When the band of the symmetric C-H stretch of CH2 bonded to C and N (the higher in wavenumber of 2 such; one mode per cell) at the reacting site after the step Hf(NEtMe)4 → Hf(NEtMe)3* + NEtMe* on bare Si(100), with buckled dimers (p(2×2)) (1.2 nm² cell) is calculated with PBEsol (remark: not checked against measurements; the product may have lower forms; rough, from few k-points), the integrated IR absorption intensity per cell, summed over both in-plane polarisations is 0.8 km/mol.

We ran PBE0-D3(BJ)//ωB97X-D3(BJ) on the gas-phase dissociative electron attachment e⁻ + BF2(OH) → BF(OH) + F⁻ (remark: not checked against measurements) and found that its 0 K thermochemical limit for the reaction is 3.84 eV.

We ran r2SCAN on r2SCAN+rVV10 geometries on a surface Zr atom (bonded to 6 O, and to N of the adsorbate; 0.9 Å below the adsorbate-free surface's top heavy atom; one of 2 alike) beside intact adsorbed HfCp(NMe2)3 on clean (-111)-oriented monoclinic ZrO2 surface (adsorbed at an areal density of 0.75/nm²) and found that its ground-state q_Bader(Zr) is 2.63 e, its final-state Bader charge of Zr, including the core-hole charge is 2.65 e and its difference between the highest and lowest initial-state Zr 3d5/2 shifts of like atoms is 0.21 eV.

When the etch reaction LiF(s) + 2 NH3(g) → LiF(NH3)2(g) of LiF (bulk) (space group Fm-3m) is calculated with HSE06-D3(BJ)//r2SCAN+rVV10 (remark: only r2SCAN+rVV10 has a lab check's verdict), the ΔE_overall per atom removed is 1.47 eV.

We ran RPBE//rev-vdW-DF2 on the reaction Rh(C2H4)2(acac)* → Rh(CH3C(O)CHC(CH2)O)(C2H4)2* + H* on Rh(111) precovered with 23.5 B per nm² (1.57 nm² cell, acac: acetylacetonate) (remark: the surface itself rearranges; the layer rearranges into a lower form than its reference; the layer has a lower arrangement that the search missed; the search may have missed a lower arrangement of the layer) and found that its reverse activation barrier from the separately adsorbed products is 2.80 eV.

When C in an interstitial position in α-quartz SiO2 (charge 0, C1 symmetry, local vibrational mode: the highest of 2, mainly a stretch of O-C) is calculated with r2SCAN, the fraction of the mode's kinetic energy localized on the defect's C atom is 0.56, the fractional contribution to the kinetic energy of the mode from one oxygen atom located 1.23 Å from the defect carbon is 0.44 and the inclination to the c axis of the motion of the carbon atom in the defect is 78 degrees.

When the dissociation of BCl2(OH2) into BCl(OH2) and Cl in the gas phase is calculated with PBE0-D3(BJ)//ωB97X-D3(BJ) (remark: not checked against measurements; a ligand is only loosely held, with no true bond), the energy required to break the bond at T = 0 K is 4.01 eV.

When the cleavage of the Mo–O bond by HCl in water for the MoO2(OH)-OMoO2OH cluster model of MoO3 (extra explicit H2O: 3, etchant: 1 M and preassociated, path: direct, adduct-free, not the lowest found) is calculated with LC-ωPBE-D3(BJ)/SMD//B3LYP-D4 (remark: this method missed its lab check; the metal has fewer neighbors than in many solids, so may react far more easily than its film; the metal may hold too few waters; ωB97M-V's barriers on metals are below measured ones; forms with a further bridge, which can be much lower, were left out), the Gibbs free energy barrier at 25 °C (largest rise from the reactants or any preceding minimum) is 98.9 kJ mol⁻¹.

We ran rev-vdW-DF2 on an adlayer of dmbd on Ru/Si-terminated CsCl-type RuSi(110) (1.7 nm² cell, dmbd: 2,3-dimethylbutadiene) (remark: not checked against measurements) and found that its average adsorption energy per adsorbate at a coverage of 0.6 nm⁻² (negative if bound) is -1.52 eV, its average adsorption energy per adsorbate at a coverage of 1.2 nm⁻² (negative if bound) is -1.45 eV, its average adsorption energy per adsorbate at a coverage of 1.8 nm⁻² (negative if bound) is -1.28 eV and its average adsorption energy per adsorbate at a coverage of 2.4 nm⁻² (negative if bound) is -1.11 eV.

We ran ωB97M-V//ωB97X-D3(BJ) on the gas-phase dissociation SnMeBr2⁻ → SnMeBr⁻ + Br (remark: not checked against measurements) and found that its energy change on dissociation at 0 K is 3.85 eV.

We ran TASK on an O vacancy with added Cl near the interface of orthorhombic Hf0.5Zr0.5O2(100) on amorphous SiO2 (0.7 Å from interface 1, on the orthorhombic Hf0.5Zr0.5O2 side) (remark: one site in one model; shallow levels aren't counted) and found that its stable charge q for E_F at the VBM of orthorhombic Hf0.5Zr0.5O2 is 1 e and its thermodynamically stable charge state at E_F = E_CBM of orthorhombic Hf0.5Zr0.5O2 is -1 e.

When ZnBr2⁻ production from (ZnBr2)2(g) by electron attachment with loss of neutral ZnBr2 is calculated with r2SCAN-D4//ωB97X-D3(BJ) (remark: not checked against measurements), the 0 K thermochemical limit for the reaction is -0.39 eV.

When the splitting of the Si–Si bond of the Si model cluster SiH3-SiH3 on reaction with the H2F3⁻ anion under aqueous conditions (microsolvated by 3 extra waters, 1 mol/L etchant, associative route) is calculated with PBE0-D3(BJ)/SMD//B3LYP-D4 (remark: this method missed its lab check; the change with temperature is unreliable), the decadic logarithm of the Eyring–Polanyi rate per bond in s⁻¹ at 80 °C with etchant at 1 mol dm⁻³ is -2.6.

When the reactant complex of the gas-phase oxidative addition Rh(C2H4)(acac) + CH3CH2I → Rh(C2H4)(C2H5)(acac)I (singlet; acac: acetylacetonate) is calculated with PBE0-D3(BJ)//ωB97X-D3(BJ) (remark: not checked against measurements), the enthalpy at 298 K with respect to the infinitely separated reactants is -105.9 kJ mol⁻¹.

When Al(NMe2)3 adsorbed on bare Ge(100), with buckled dimers (p(2×2)) (0.78 intact molecules per nm²) is calculated with r2SCAN+rVV10, the q_ads (Bader, net) is 0.24 e and the adsorption-induced vacuum level shift is -1.01 eV.

We ran B2GP-PLYP-D3(BJ)//ωB97X-D3(BJ) on the gas-phase dissociation Y(iPr-fmd) → Y + iPr-fmd (iPr-fmd: N,N'-diisopropylformamidinato) (remark: not checked against measurements; an atom's spin-orbit lowering may be too small) and found that its energy required to break the bond at T = 0 K is 4.84 eV.

When the second transition state in the aqueous cleavage of the In-O bond of In(OH)2(H2O)-OZn(OH)(H2O)2 (a cluster model of an oxide of In, Ga, Zn or Sn, such as IGZO or ITO) by HF2⁻ (3 further explicit waters, etchant at 1 mol/L, a path on which the metal first binds the new group; at this point: In-F forms) is calculated with ωB97M-V/SMD//B3LYP-D4, the WBI(In–O_leaving) is 0.40, the intrinsic atomic orbital (IAO) charge on the In center is 1.57 e, the partial charge on the leaving oxygen from intrinsic atomic orbital analysis is -1.02 e and the Wiberg bond index of the forming In–F bond is 0.07.

When an O atom (neighbours Zn at 1.95 Å (which has 5 O), In at 2.09 Å (4 O), In at 2.21 Å (6 O); 2.86 Å from the defect) at an O vacancy (charge +1; the missing O was bonded to 3 In and 1 Zn; nearest metals In at 2.2 Å, In at 2.2 Å, Zn at 2.7 Å, In at 2.8 Å and Zn at 3.7 Å) in a-In–Ga–Zn–O with cation ratio In:Ga:Zn = 10:1:1 is calculated with LAK on r2SCAN geometries (remark: a learned potential made the glass; this form is never the stable one in HSE06), the s-orbital spin population in the atom's PAW sphere is 0.008 electrons and the atomic p spin population (PAW sphere) is 0.099 electrons.

When iPrOH adsorbed on amorphous InGaZnO4 with 6.9 OH per nm² (0.86 intact molecules per nm²) is calculated with r2SCAN+rVV10 (remark: one small patch, and a learned potential made the glass; the surface is metastable, as it has a lower form), the adsorption-induced deformation energy of the surface is 0.37 eV, the deformation energy of the adsorbate is 0.08 eV, the interaction term of the adsorption energy, with adsorbate and surface in their deformed geometries is -1.59 eV and the nonlocal vdW term of the adsorption energy is -0.35 eV.

When an O vacancy in amorphous In-Ga-Zn oxide (In:Ga:Zn = 2:1:2) (161-atom sample no. 3) is calculated with HSE06 (relaxed in HSE06) + transition-state theory with r2SCAN prefactors (remark: a learned potential made the glass; not checked against measurements), the log10 defect diffusivity (cm²/s), 100 °C, E_F at conduction band minimum, trapping at q = 0 is -19.7, the log10 defect diffusivity (cm²/s), 200 °C, E_F at conduction band minimum, trapping at q = 0 is -15.9, the log10 defect diffusivity (cm²/s), 300 °C, E_F at conduction band minimum, trapping at q = 0 is -13.4 and the log10 defect diffusivity (cm²/s), 400 °C, E_F at conduction band minimum, trapping at q = 0 is -11.8.

When interstitial N in monoclinic HfO2 (space group P21/c) (charge 0, spin 1/2, about C1 symmetry, nucleus: Hf with 7 O at 2.07 to 2.30 Å and 1 N at 2.21 Å, 2.21 Å from the atom with the most spin) is calculated with r2SCAN on HSE06 geometries (remark: the isotropic part lacks core polarization), the ¹⁷⁷Hf isotropic hyperfine parameter a_iso is -12.8 MHz and the b(¹⁷⁷Hf) in A∥ = a + 2b is 0.23 MHz.

We ran ωB97M-V/SMD//B3LYP-D4 on the intermediate in the aqueous cleavage of the Si-Cl bond of Si(SiH3)3-Cl (a cluster model of silicon after a halogen's etch) by F⁻ (6 further explicit waters, etchant at 1 mol/L, associative path; at this point: adduct) and found that its WBI(Si–Cl_leaving) is 0.31, its intrinsic atomic orbital (IAO) charge on the Si center is 0.42 e, its partial charge on the leaving chlorine from intrinsic atomic orbital analysis is -0.67 e and its Si-F WBO (newly formed bond) is 0.41.

We ran RPBE on rescaled r2SCAN geometries on a free-standing (111) nanofilm (thickness 0.95 nm) of Ag (space group Fm-3m) (4 monolayers, 300 K, transport along [10-1]) (remark: not checked against measurements) and found that its G_ball/W is 11.2 G₀/nm, its specific ballistic conductance G_b/A is 0.893 ×10¹⁵ S/m², its ratio of ballistic conductance per cross-sectional area to that of the bulk is 1.03 and its σ/σ_bulk (same constant τ) is 1.00.

When the gas-phase dissociative electron attachment e⁻ + GeMe3(SiH3) → GeMe3 + SiH3⁻ is calculated with CCSD(T)//ωB97X-D3(BJ) (remark: not checked against measurements), the 0 K thermochemical limit for the reaction is 1.81 eV.

We ran ωB97M-V//ωB97X-D3(BJ) on the gas-phase dissociative electron attachment e⁻ + CH3CHFCH3 → CH3CHFCH2 + H⁻ (parent molecule: 2-fluoropropane) (remark: not checked against measurements) and found that its 0 K thermochemical limit for the reaction is 3.60 eV.

When the gas-phase reaction Al(CH3CH(CH2)CH3)2Br → Al(CH3CH(CH2)CH3)(CH3CHCH2)Br + CH3 is calculated with a collision-limit estimate on r2SCAN-D4//PBE0-D3(BJ) with Lindemann falloff (remark: not checked against measurements), the log10 of an upper bound on the rate constant in s⁻¹ at 300 °C, in 100 Pa of N2 is -6.7.

When O2 on P's site in free-standing monolayer phosphorene is calculated with rev-vdW-DF2 (remark: such values missed their lab check), the (+/0) level relative to the valence band maximum is -0.27 eV, the (+/0) level's depth below the conduction band minimum is 1.05 eV, the (+1/0) charge transition level relative to the vacuum level is -5.42 eV, the (0/-) level relative to the valence band maximum is 0.81 eV, the (0/-) level's depth below the conduction band minimum is -0.03 eV and the (0/-1) charge transition level relative to the vacuum level is -4.34 eV.

When the aqueous cleavage of the Si-N bond of Si(OH)3-NH2 (a cluster model of silicon nitride) by OH⁻ with N(CH3)4⁺ (3 further explicit waters, etchant at 1 mol/L, its parts already together, associative path) is calculated with B3LYP-D4/C-PCM (remark: this method missed its lab check; ωB97M-V's Si-N barriers are far below those from measured etch rates), the free energy difference at 25 °C between the two points that fix the ωB97M-V barrier (upper minus lower) is 67.7 kJ mol⁻¹.

We ran r2SCAN on interstitial Ag in amorphous NbN (largest-void insertion with ionic relaxation, mean of the per-site values) (remark: this method missed its lab check; a learned potential made the glass; the glass settled further at some sites; other atoms move most in some hops; some hops don't start from their lowest state; single hops understate the barrier to diffusion) and found that its min E_m (single hop) is 2.09 eV and its solution energy at the easiest hop's saddle against bulk Ag is 3.64 eV.

When the etch step (*NH)2(*O)Si(OH) + HCl(g) → (*NH)(*O)SiCl(OH) + *NH2 (HCl breaking the Si-N back bond) on a-Si2N2O (1.7 NH2 nm⁻², 3.4 OH nm⁻², 3.4 NH nm⁻²) (Si site with initial bond lengths Si-O 1.62, 1.66 Å and Si-N 1.70, 1.73 Å, breaking the 1.73 Å bond, 1.18 nm² cell) is calculated with r2SCAN+rVV10 (remark: a proton is already shared or passed in the adsorbed state; one patch of a glass that a learned potential made; one site of one small amorphous model; the saddle covers only a later part of the step; the surface is metastable, as it has a lower form), the ZPE correction to the activation energy from the adsorbed state is 0.07 eV.

When an O vacancy in HfZrO4 (space group Pc) (at an O site coordinated by 2 Hf and 2 Zr (mean distance 2.19 Å), magnetic moment 1 μB in charge state +1 and 0 μB in charge state 0, metastable configuration in charge state +1) is calculated with HISS, the mass-weighted lattice relaxation ΔQ between the +1 and 0 charge states is 2.80 amu^½ Å and the maximum displacement of any atom between the q = +1 and q = 0 geometries is 0.11 angstrom.

When aqueous [MoF(OH)4(H2O)]⁻ (octahedral, triplet) is calculated with B3LYP-D4/C-PCM with 12 explicit outer waters, the mean length of the Mo–F bonds is 2.059 angstrom, the average molybdenum–hydroxide bond distance is 1.991 angstrom, the d_avg(Mo–OH₂) is 2.280 angstrom, the total number of HBs donated to the outer solvating waters is 5 and the n_HB accepted from outer-shell waters is 7.